First-principles data

Calculations on Mo diffusion via vacancies in cubic ruthenium monosilicide (RuSi) (Pm-3m, no. 221) (on Ru's site, paired with a vacancy of Ru, rich limits set by the pure elements or spontaneous vacancies, ignoring other compounds) with DFT (r2SCAN) (remark: this method missed its lab check; may not be converged with the cell's size; an upper bound; diffusion in real samples may be far faster) yield an activation energy for diffusion including vacancy formation in the ruthenium-rich limit of 4.74 eV and an activation energy for diffusion including vacancy formation in the silicon-rich limit of 4.47 eV.
Calculations on K diffusion via vacancies in cubic rhodium aluminide (RhAl) (Pm-3m, no. 221) (on Rh's site, paired with a vacancy of Rh, rich limits set by the pure elements or spontaneous vacancies, ignoring other compounds) with RPBE on r²SCAN geometries (remark: the same calculation in r2SCAN missed its lab check; may not be converged with the cell's size; an upper bound; diffusion in real samples may be far faster) yield an activation energy for diffusion including vacancy formation in the rhodium-rich limit of 4.31 eV and an activation energy for diffusion including vacancy formation in the aluminum-rich limit of 2.72 eV.
Calculations on Li migration by the vacancy mechanism in HfC (Fm-3m) (on Hf's site, paired with a vacancy of Hf, rich limits set by the pure elements or spontaneous vacancies, ignoring other compounds) with optB86b-vdW on r²SCAN geometries (remark: the same calculation in r2SCAN missed its lab check; diffusion in real samples may be far faster) yield an activation energy for diffusion including vacancy formation in the hafnium-rich limit of 10.66 eV and an activation energy for diffusion including vacancy formation in the carbon-rich limit of 9.24 eV.
With optB86b-vdW on r²SCAN geometries, we obtain for Cr diffusion via vacancies in hexagonal osmium (Os) (P63/mmc, no. 194) (on Os's site, paired with a vacancy of Os) (remark: the same calculation in r2SCAN missed its lab check on differences between solutes) an intrinsic diffusion activation energy (equilibrium vacancies) of 6.25 eV and an activation energy of diffusion at a fixed vacancy concentration of 2.94 eV.
With DFT (r2SCAN), we obtain for Si diffusion via vacancies in hexagonal tantalum nitride (TaN) (P-62m, no. 189) (on Ta's site, paired with a vacancy of Ta, rich limits set by the pure elements or spontaneous vacancies, ignoring other compounds) (remark: this method missed its lab check; may not be converged with the cell's size; diffusion in real samples may be far faster) an activation energy for diffusion including vacancy formation in the tantalum-rich limit of 7.00 eV and an activation energy for diffusion including vacancy formation in the nitrogen-rich limit of 4.30 eV.
Calculations on Si diffusion via vacancies in trigonal Ni2Al3 (P-3m1, no. 164) (on Al's site, paired with a vacancy of Al, rich limits set by the pure elements or spontaneous vacancies, ignoring other compounds) with optB86b-vdW on r²SCAN geometries (remark: the same calculation in r2SCAN missed its lab check; diffusion in real samples may be far faster) yield an activation energy for diffusion including vacancy formation in the nickel-rich limit of 2.77 eV and an activation energy for diffusion including vacancy formation in the aluminum-rich limit of 3.80 eV.
Calculations on Ru diffusion via vacancies in orthorhombic zirconium disilicide (ZrSi2) (Cmcm, no. 63) (on Zr's site, paired with a vacancy of Zr, axes c < a < b, rich limits set by the pure elements or spontaneous vacancies, ignoring other compounds) with RPBE on r²SCAN geometries (remark: the same calculation in r2SCAN missed its lab check; diffusion in real samples may be far faster) yield an activation energy for diffusion including vacancy formation in the zirconium-rich limit of 6.36 eV and an activation energy for diffusion including vacancy formation in the silicon-rich limit of 4.70 eV.
With DFT (r2SCAN), we obtain for Be diffusion via vacancies in hexagonal hafnium (Hf) (P63/mmc, no. 194) (on Hf's site, paired with a vacancy of Hf) (remark: this method missed its lab check on differences between solutes) an intrinsic diffusion activation energy (equilibrium vacancies) of 3.42 eV and an activation energy of diffusion at a fixed vacancy concentration of 0.90 eV.
With DFT (r2SCAN), we obtain for Ni diffusion via vacancies in cubic trinickel silicide (Ni3Si) (Pm-3m, no. 221) (self-diffusion, rich limits set by the pure elements or spontaneous vacancies, ignoring other compounds) (remark: this method missed its lab check; an upper bound; diffusion in real samples may be far faster) an activation energy for diffusion including vacancy formation in the nickel-rich limit of 2.67 eV and an activation energy for diffusion including vacancy formation in the silicon-rich limit of 2.09 eV.
With DFT (r2SCAN), we obtain for Re diffusion via vacancies in cubic Mo3Al (Pm-3n, no. 223) (on Mo's site, paired with a vacancy of Mo, rich limits set by the pure elements or spontaneous vacancies, ignoring other compounds) (remark: this method missed its lab check; an upper bound; diffusion in real samples may be far faster) an activation energy for diffusion including vacancy formation in the molybdenum-rich limit of 6.77 eV and an activation energy for diffusion including vacancy formation in the aluminum-rich limit of 6.43 eV.
With PBEsol on r²SCAN geometries, we obtain for Ag migration by the vacancy mechanism in Al (Fm-3m) (on Al's site, paired with a vacancy of Al) (remark: the same calculation in r2SCAN missed its lab check on differences between solutes) an intrinsic diffusion activation energy (equilibrium vacancies) of 1.24 eV and an activation energy of diffusion at a fixed vacancy concentration of 0.55 eV.
With optB86b-vdW on r²SCAN geometries, we obtain for vacancy-mediated Y diffusion on the Ti sublattice in tetragonal Ti2CN (I41/amd, no. 141) (an ordered alloy) (remark: the same calculation in r2SCAN missed its lab check; diffusion in real samples may be far faster) an activation energy of diffusion with equilibrium vacancies, referenced to bulk Ti of 10.06 eV.
Calculations on La diffusion via vacancies in cubic ruthenium aluminide (RuAl) (Pm-3m, no. 221) (starting from La on Ru's site and a vacancy of Ru, whose lowest pair has La moved to Al's site, rich limits set by the pure elements or spontaneous vacancies, ignoring other compounds) with RPBE on r²SCAN geometries (remark: the same calculation in r2SCAN missed its lab check; an upper bound; diffusion in real samples may be far faster) yield an activation energy for diffusion including vacancy formation in the ruthenium-rich limit of 3.37 eV and an activation energy for diffusion including vacancy formation in the aluminum-rich limit of 2.10 eV.
With optB86b-vdW on r²SCAN geometries, we obtain for Au migration by the vacancy mechanism in WC (P-6m2) (on C's site, paired with a vacancy of C, rich limits set by the pure elements or spontaneous vacancies, ignoring other compounds) (remark: the same calculation in r2SCAN missed its lab check; an upper bound; diffusion in real samples may be far faster) an activation energy for diffusion including vacancy formation in the tungsten-rich limit of 5.19 eV and an activation energy for diffusion including vacancy formation in the carbon-rich limit of 5.68 eV.
Calculations on In diffusion via vacancies in cubic RuTi (Pm-3m, no. 221) (on Ru's site, paired with a vacancy of Ru, rich limits set by the pure elements or spontaneous vacancies, ignoring other compounds) with DFT (r2SCAN) (remark: this method missed its lab check; a structure wasn't relaxed in its final electronic state; an upper bound; diffusion in real samples may be far faster) yield an activation energy for diffusion including vacancy formation in the ruthenium-rich limit of 7.01 eV and an activation energy for diffusion including vacancy formation in the titanium-rich limit of 5.32 eV.
With DFT (r2SCAN), we obtain for vanadium diffusion via vacancies in orthorhombic molybdenum mononitride (MoN) (Pnma, no. 62) (on Mo's site, paired with a vacancy of Mo, axes b < c < a, rich limits set by the pure elements or spontaneous vacancies, ignoring other compounds) (remark: this method missed its lab check; the perfect host can distort, which makes this less sure; diffusion in real samples may be far faster) an activation energy for diffusion including vacancy formation in the molybdenum-rich limit of 3.38 eV and an activation energy for diffusion including vacancy formation in the nitrogen-rich limit of 2.36 eV.
With PBEsol on r²SCAN geometries, we obtain for Os diffusion via vacancies in cubic silver (Ag) (Fm-3m, no. 225) (on Ag's site, paired with a vacancy of Ag) (remark: the same calculation in r2SCAN missed its lab check on differences between solutes) an intrinsic diffusion activation energy (equilibrium vacancies) of 2.65 eV and an activation energy of diffusion at a fixed vacancy concentration of 1.66 eV.
Calculations on Rh diffusion via vacancies in cubic nickel disilicide (NiSi2) (Fm-3m, no. 225) (on Si's site, paired with a vacancy of Si, rich limits set by the pure elements or spontaneous vacancies, ignoring other compounds) with optB86b-vdW on r²SCAN geometries (remark: the same calculation in r2SCAN missed its lab check; a lower, disordered structure isn't counted; may not be converged with the cell's size; an upper bound; diffusion in real samples may be far faster) yield an activation energy for diffusion including vacancy formation in the nickel-rich limit of 1.79 eV and an activation energy for diffusion including vacancy formation in the silicon-rich limit of 2.28 eV.
With RPBE on r²SCAN geometries, we obtain for Rh diffusion via vacancies in cubic zirconium carbide (ZrC) (Fm-3m, no. 225) (on Zr's site, paired with a vacancy of Zr, rich limits set by the pure elements or spontaneous vacancies, ignoring other compounds) (remark: the same calculation in r2SCAN missed its lab check; a lower path may be missing; diffusion in real samples may be far faster) an activation energy for diffusion including vacancy formation in the zirconium-rich limit of 9.70 eV and an activation energy for diffusion including vacancy formation in the carbon-rich limit of 8.83 eV.
With DFT (r2SCAN), we obtain for Bi diffusion via vacancies in cubic nickel monoaluminide (NiAl) (Pm-3m, no. 221) (on Al's site, paired with a vacancy of Al, rich limits set by the pure elements or spontaneous vacancies, ignoring other compounds) (remark: this method missed its lab check; an upper bound; diffusion in real samples may be far faster) an activation energy for diffusion including vacancy formation in the nickel-rich limit of 2.54 eV and an activation energy for diffusion including vacancy formation in the aluminum-rich limit of 3.60 eV.
With DFT (r2SCAN), we obtain for Li migration by the vacancy mechanism in TiSi2 (Cmcm) (on Si's site, paired with a vacancy of Si, axes a < c < b, rich limits set by the pure elements or spontaneous vacancies, ignoring other compounds) (remark: this method missed its lab check; diffusion in real samples may be far faster) an activation energy for diffusion including vacancy formation in the titanium-rich limit of 1.12 eV and an activation energy for diffusion including vacancy formation in the silicon-rich limit of 1.83 eV.
Calculations on Fe diffusion via vacancies in tetragonal tungsten disilicide (WSi2) (I4/mmm, no. 139) (on W's site, paired with a vacancy of W, rich limits set by the pure elements or spontaneous vacancies, ignoring other compounds) with RPBE on r²SCAN geometries (remark: the same calculation in r2SCAN missed its lab check; may not be converged with the cell's size; an upper bound; diffusion in real samples may be far faster) yield an activation energy for diffusion including vacancy formation in the tungsten-rich limit of 9.15 eV and an activation energy for diffusion including vacancy formation in the silicon-rich limit of 8.24 eV.
Calculations on Hf diffusion via vacancies in orthorhombic iridium monosilicide (IrSi) (Pnma, no. 62) (on Ir's site, paired with a vacancy of Ir, axes b < a < c, rich limits set by the pure elements or spontaneous vacancies, ignoring other compounds) with PBEsol on r²SCAN geometries (remark: the same calculation in r2SCAN missed its lab check; diffusion in real samples may be far faster) yield an activation energy for diffusion including vacancy formation in the iridium-rich limit of 4.47 eV and an activation energy for diffusion including vacancy formation in the silicon-rich limit of 3.01 eV.
With RPBE on r²SCAN geometries, we obtain for Ge diffusion via vacancies in trigonal ditungsten carbide (W2C) (P-31m, no. 162) (on W's site, paired with a vacancy of W, rich limits set by the pure elements or spontaneous vacancies, ignoring other compounds) (remark: the same calculation in r2SCAN missed its lab check; diffusion in real samples may be far faster) an activation energy for diffusion including vacancy formation in the tungsten-rich limit of 3.16 eV and an activation energy for diffusion including vacancy formation in the carbon-rich limit of 3.11 eV.
Calculations on Ta migration by the vacancy mechanism in Ti2AlN (P63/mmc) (on Al's site, paired with a vacancy of Al) with optB86b-vdW on r²SCAN geometries (remark: the same calculation in r2SCAN missed its lab check; diffusion in real samples may be far faster) yield an activation energy of diffusion with equilibrium vacancies, referenced to bulk Al of 3.99 eV.
Calculations on Mo diffusion via vacancies in orthorhombic rhodium silicide (RhSi) (Pnma, no. 62) (on Rh's site, paired with a vacancy of Rh, axes b < a < c, rich limits set by the pure elements or spontaneous vacancies, ignoring other compounds) with DFT (r2SCAN) (remark: this method missed its lab check; an upper bound; diffusion in real samples may be far faster) yield an activation energy for diffusion including vacancy formation in the rhodium-rich limit of 5.57 eV and an activation energy for diffusion including vacancy formation in the silicon-rich limit of 3.88 eV.
With DFT (r2SCAN), we obtain for Cr diffusion via vacancies in cubic gold (Au) (Fm-3m, no. 225) (on Au's site, paired with a vacancy of Au) (remark: this method missed its lab check on differences between solutes) an intrinsic diffusion activation energy (equilibrium vacancies) of 1.23 eV and an activation energy of diffusion at a fixed vacancy concentration of 0.80 eV.
With RPBE on r²SCAN geometries, we obtain for Ti diffusion via vacancies in tetragonal Ru2Al3 (I4/mmm, no. 139) (on Al's site, paired with a vacancy of Al, rich limits set by the pure elements or spontaneous vacancies, ignoring other compounds) (remark: the same calculation in r2SCAN missed its lab check; a lower, disordered structure isn't counted; an upper bound; diffusion in real samples may be far faster) an activation energy for diffusion including vacancy formation in the ruthenium-rich limit of 2.63 eV and an activation energy for diffusion including vacancy formation in the aluminum-rich limit of 3.75 eV.
With PBEsol on r²SCAN geometries, we obtain for V migration by the vacancy mechanism in Ti5Si3 (P63/mcm) (on Ti's site, paired with a vacancy of Ti, rich limits set by the pure elements or spontaneous vacancies, ignoring other compounds) (remark: the same calculation in r2SCAN missed its lab check; diffusion in real samples may be far faster) an activation energy for diffusion including vacancy formation in the titanium-rich limit of 6.06 eV and an activation energy for diffusion including vacancy formation in the silicon-rich limit of 4.72 eV.
Calculations on Bi diffusion via vacancies in cubic hafnium nitride (HfN) (Fm-3m, no. 225) (on N's site, paired with a vacancy of N, rich limits set by the pure elements or spontaneous vacancies, ignoring other compounds) with RPBE on r²SCAN geometries (remark: the same calculation in r2SCAN missed its lab check; diffusion in real samples may be far faster) yield an activation energy for diffusion including vacancy formation in the hafnium-rich limit of 2.43 eV and an activation energy for diffusion including vacancy formation in the nitrogen-rich limit of 3.20 eV.
Calculations on Pt migration by the vacancy mechanism in Mo2C (Pbcn) (on Mo's site, paired with a vacancy of Mo, axes a < c < b, rich limits set by the pure elements or spontaneous vacancies, ignoring other compounds) with PBEsol on r²SCAN geometries (remark: the same calculation in r2SCAN missed its lab check; diffusion in real samples may be far faster) yield an activation energy for diffusion including vacancy formation in the molybdenum-rich limit of 5.32 eV and an activation energy for diffusion including vacancy formation in the carbon-rich limit of 5.02 eV.
Calculations on Cr diffusion via vacancies in tetragonal Nb4N3 (I4/mmm, no. 139) (on Nb's site, paired with a vacancy of Nb, rich limits set by the pure elements or spontaneous vacancies, ignoring other compounds) with PBEsol on r²SCAN geometries (remark: the same calculation in r2SCAN missed its lab check; diffusion in real samples may be far faster) yield an activation energy for diffusion including vacancy formation in the niobium-rich limit of 5.24 eV and an activation energy for diffusion including vacancy formation in the nitrogen-rich limit of 3.21 eV.